Calculated properties

Crystal	Space group	Method	Remark	Mixing energy relative to Y3AsS2 and Y3PS2 in the P-3m1 structure [meV/atom]
Y6AsPS4	C2/m	LDA	doubtful: it includes the strain energy of another functional's geometry	1.047